AMSET without the carriers' screening of phonons (r2SCAN's bands fitted to HSE06's, with spin-orbit coupling) predicts that orthorhombic Tl₂Ag₂SnTe₄ (Fmm2) has a relative contribution of polar optical phonons to hole scattering in the pure crystal at 600 K of 98 %, a p-type power factor anisotropy at 600 K (AMSET, best-axis peak over worst-axis value at the same doping) of 4.0, a maximum p-type power factor along the best axis at 600 K from AMSET of 6.6 μW/(cm K²), a σ (p = 10¹⁹ cm⁻³, 600 K, AMSET) of 18 S/cm and a hole drift mobility μ computed using AMSET at a carrier density of 10¹⁹ cm⁻³ and 600 K of 11 cm²/Vs.

AMSET without the carriers' screening of phonons (r2SCAN's bands fitted to HSE06's, with spin-orbit coupling) predicts that orthorhombic Na₂AuSb (Cmcm) (temperature: 600, bands: hse06, carriers: holes, doping: 19) has a relative contribution of polar optical phonons to hole scattering in the pure crystal at 600 K of 95 %, a 1/τ_POP (holes, pure crystal, 600 K) of 124.7 per ps, a σ (p = 10¹⁹ cm⁻³, 600 K, AMSET) of 39 S/cm and a thermoelectric power from AMSET for 10¹⁹ holes/cm³ at 600 K of 356 uV/K.

AMSET without the carriers' screening of phonons (r2SCAN's bands fitted to HSE06's, with spin-orbit coupling) predicts that Sn2SiS6 (C2/c) has a relative contribution of polar optical phonons to hole scattering in the pure crystal at 600 K of 96 %, a p-type power factor anisotropy at 600 K (AMSET, best-axis peak over worst-axis value at the same doping) of 5.9, a maximum p-type power factor along the best axis at 600 K from AMSET of 3.0 μW/(cm K²), a σ (p = 10¹⁹ cm⁻³, 600 K, AMSET) of 2 S/cm and a hole drift mobility μ computed using AMSET at a carrier density of 10¹⁹ cm⁻³ and 600 K of 1 cm²/Vs.

AMSET without the carriers' screening of phonons (r2SCAN's bands fitted to HSE06's, with spin-orbit coupling) gives monoclinic CsPN₂ (C2/c) a relative contribution of polar optical phonons to hole scattering in the pure crystal at 600 K of 96 %, a p-type power factor anisotropy at 600 K (AMSET, best-axis peak over worst-axis value at the same doping) of 769.5, a maximum p-type power factor along the best axis at 600 K from AMSET of 7.0 μW/(cm K²), a σ (p = 10¹⁹ cm⁻³, 600 K, AMSET) of 1 S/cm and a hole drift mobility μ computed using AMSET at a carrier density of 10¹⁹ cm⁻³ and 600 K of 0.0 cm²/Vs.

AMSET without the carriers' screening of phonons (r2SCAN's bands fitted to HSE06's, without spin-orbit coupling) gives monoclinic Cd₂ZnTe₃ (Cc) (temperature: 600, bands: hse06, carriers: holes, doping: 19) a relative contribution of polar optical phonons to hole scattering in the pure crystal at 600 K of 90 %, a 1/τ_POP (holes, pure crystal, 600 K) of 132.9 per ps, a σ (p = 10¹⁹ cm⁻³, 600 K, AMSET) of 28 S/cm and a thermoelectric power from AMSET for 10¹⁹ holes/cm³ at 600 K of 457 uV/K.

AMSET without the carriers' screening of phonons (r2SCAN's bands fitted to HSE06's, with spin-orbit coupling) predicts that 15R-ZnS has a relative contribution of polar optical phonons to hole scattering in the pure crystal at 600 K of 96 %, a p-type power factor anisotropy at 600 K (AMSET, best-axis peak over worst-axis value at the same doping) of 2.4, a maximum p-type power factor along the best axis at 600 K from AMSET of 12.9 μW/(cm K²), a σ (p = 10¹⁹ cm⁻³, 600 K, AMSET) of 10 S/cm and a hole drift mobility μ computed using AMSET at a carrier density of 10¹⁹ cm⁻³ and 600 K of 7 cm²/Vs.

AMSET without the carriers' screening of phonons (r2SCAN's bands fitted to HSE06's, with spin-orbit coupling) predicts that MgCdTeSe (R3m) has a relative contribution of polar optical phonons to hole scattering in the pure crystal at 600 K of 94 %, a p-type power factor anisotropy at 600 K (AMSET, best-axis peak over worst-axis value at the same doping) of 96.6, a maximum p-type power factor along the best axis at 600 K from AMSET of 9.1 μW/(cm K²), a σ (p = 10¹⁹ cm⁻³, 600 K, AMSET) of 36 S/cm and a hole drift mobility μ computed using AMSET at a carrier density of 10¹⁹ cm⁻³ and 600 K of 22 cm²/Vs.

AMSET without the carriers' screening of phonons (r2SCAN's bands fitted to HSE06's, with spin-orbit coupling) predicts that cubic AcAs (Fm3̄m) has a relative contribution of polar optical phonons to hole scattering in the pure crystal at 600 K of 96 %, a p-type power factor anisotropy at 600 K (AMSET, best-axis peak over worst-axis value at the same doping) of 1.0, a maximum p-type power factor along the best axis at 600 K from AMSET of 26.5 μW/(cm K²), a σ (p = 10¹⁹ cm⁻³, 600 K, AMSET) of 67 S/cm and a hole drift mobility μ computed using AMSET at a carrier density of 10¹⁹ cm⁻³ and 600 K of 37 cm²/Vs.